Computed values

single H atom trapped in an O vacancy in amorphous InGaZnO4, cooled at 270 K/ps, charge state -1, H bonded to Ga (1.59 Å), closest O 2.49 Å away from H
functional: r2SCAN
remark: a learned potential made the glass; this method's wavenumbers just missed their lab check
highest harmonic wavenumber of H: 1786 cm-1
Bader charge of H: -0.41 e